Simulation summary

Formula	Space group	Case	Method	Remark	Result
Cu<sub>2</sub>SnSTe<sub>2</sub>	Imm2	-	LDA	-	D(E) averaged from about 0.4 eV below to about 0.4 eV above E<sub>F</sub> 0.285 states/eV per atom
Sc<sub>2</sub>IrCo	Fm-3m	-	mBEEF	doubtful: it includes the strain energy of another functional's geometry	E<sub>form</sub> -0.77 eV per atom
HfPd2Cu	P4/mmm	-	LDA	doubtful: it includes the strain energy of another functional's geometry	E<sub>form</sub> -0.50 eV per atom
ZnCdAs<sub>4</sub>	P222<sub>1</sub>	superlattice, 2/2 stacking	OFR2	-	cell volume per atom 22.8 A^3/atom
TaNi<sub>3</sub>Al<sub>2</sub>	P4/mmm	-	PET-OMat-S (machine-learned potential)	-	cell volume per atom 12.8 A^3/atom
BaSr<sub>2</sub>CaIr<sub>4</sub>	Pm	superlattice, 2/2 stacking	mBEEF	doubtful: it includes the strain energy of another functional's geometry	E<sub>form</sub> -0.22 eV per atom
HfZrTi2Te8	P2/m	2 + 2 superlattice	r2SCAN-L	-	theoretical VBM–CBM gap 0.00 eV
MgPb2SnSe2S2	Cm	1 + 1 superlattice	SCAN+rVV10	doubtful: it includes the strain energy of another functional's geometry	E<sub>form</sub> -0.75 eV per atom
triclinic Sn3Pb3SeSTe4	P1, #1	2:2 superlattice	BEEF-vdW	-	electron effective mass m* 0.19 m_0
TaMnO<sub>2</sub>F<sub>4</sub>	P4/mmm	superlattice, 1/1 stacking	LDA	-	D(E) averaged from about 0.4 eV below to about 0.4 eV above E<sub>F</sub> 0.132 states/eV per atom; near-E<sub>F</sub> spin polarization 45.84 %; maximum atom-resolved spin moment 3.030 Bohr magnetons
Zr<sub>2</sub>TeSe	Pmc2<sub>1</sub>	superlattice, 1/1 stacking	PET-OMAD-S (machine-learned potential)	-	cell volume per atom 22.1 A^3/atom
MoWN<sub>2</sub>	P-6m2	superlattice, 2/2 stacking	r2SCAN	-	cell volume per atom 10.2 A^3/atom
Co<sub>2</sub>AgAl	P4/mmm	-	HSE06	-	D(E) averaged from about 0.4 eV below to about 0.4 eV above E<sub>F</sub> 0.347 states/eV per atom; near-E<sub>F</sub> spin polarization -27.81 %; maximum atom-resolved spin moment 1.834 Bohr magnetons
BaSrMg<sub>2</sub>Si<sub>2</sub>	P4mm	-	PBEsol	-	E<sub>form</sub> -0.43 eV per atom
Ta<sub>2</sub>Nb<sub>2</sub>C<sub>3</sub>	R-3m	superlattice, 2/2 stacking	r2SCAN	-	ρ<sub>calc</sub> 11.17 g/cm³; avg. NN distance r<sub>NN</sub> 2.201 Å; unit cell dimension a 3.144 Å; cell length c 30.43 Å; average bond length from Ta to its 3 closest atoms 2.217 Å; average bond length from Nb to its 3 closest atoms 2.181 Å
TiNiGe	Pnma	-	HSE06	-	E<sub>form</sub> -0.73 eV per atom
TaNbN<sub>2</sub>	Pmma	superlattice, 1/1 stacking	r2SCAN	-	ρ<sub>calc</sub> 11.80 g/cm³; avg. NN distance r<sub>NN</sub> 2.206 Å; unit cell dimension a 5.602 Å; unit-cell parameter b 2.959 Å; cell length c 5.127 Å; average bond length from Nb to its 6 closest atoms 2.209 Å
Sr<sub>3</sub>CaCuAgSb<sub>2</sub>	Pmm2	superlattice, 1/1 stacking	HSE06	-	average bond length from Ag to its 14 closest atoms 3.619 Å
HfCu	P4/nmm	-	r2SCAN	-	E<sub>form</sub> -0.15 eV per atom
LaAgIn<sub>3</sub>	I4mm	-	HSE06	-	cell volume per atom 25.7 A^3/atom
Ta<sub>2</sub>SnMoS<sub>6</sub>Se<sub>2</sub>	Pm	superlattice, 1/1 stacking	rev-vdW-DF2	-	cell volume per atom 20.8 A^3/atom
SrIrRhB<sub>2</sub>	P2/c	superlattice, 2/2 stacking	SevenNet-l3i5 (machine-learned potential)	-	E<sub>form</sub> -0.60 eV per atom
LaYAg<sub>2</sub>	Fm-3m	-	PET-OMat-S (machine-learned potential)	-	G<sub>VRH</sub> 15.52 GPa; Hill Young's modulus E<sub>H</sub> 42.64 GPa; second-order elastic constant C<sub>11</sub> 76.67 GPa; second-order elastic constant C<sub>12</sub> 46.00 GPa; second-order elastic constant C<sub>44</sub> 15.65 GPa; Poisson's ratio from the Hill-averaged bulk and shear moduli 0.374
Ti<sub>2</sub>ZnN	Cmcm	-	PBEsol	-	D(E) averaged from about 0.4 eV below to about 0.4 eV above E<sub>F</sub> 0.546 states/eV per atom
LaZrMn4	F-43m	1 + 1 superlattice	LDA	-	D(E) averaged from about 0.4 eV below to about 0.4 eV above E<sub>F</sub> 1.454 states/eV per atom; near-E<sub>F</sub> spin polarization 14.61 %; maximum atom-resolved spin moment 1.072 Bohr magnetons
yttrium nickel borocarbide (YNi<sub>2</sub>B<sub>2</sub>C)	I4/mmm	-	r2SCAN+rVV10	-	cell volume per atom 10.7 A^3/atom
Zn2SSe	I-42d	-	MS0	-	electron effective mass m* 0.15 m_0
CoZnSn	Amm2	-	MACE-MPA-0 (machine-learned potential)	-	E<sub>form</sub> -0.08 eV per atom
CeSnO<sub>4</sub>	P4/nmm	superlattice, 2/2 stacking	r2SCAN	-	hole effective mass m<sub>h</sub>* harmonically averaged over directions 1.350 m_0
VCrSnC	P-3m1	-	PET-OMat-S (machine-learned potential)	-	cell volume per atom 13.3 A^3/atom
BaAg2	P6/mmm	-	HSE06	-	theoretical VBM–CBM gap 0.00 eV
Fe<sub>3</sub>CuSb<sub>4</sub>Te<sub>4</sub>	Pm	-	PBEsol	not the ground state	D(E) averaged from about 0.4 eV below to about 0.4 eV above E<sub>F</sub> 0.852 states/eV per atom; near-E<sub>F</sub> spin polarization -54.44 %; maximum atom-resolved spin moment 2.338 Bohr magnetons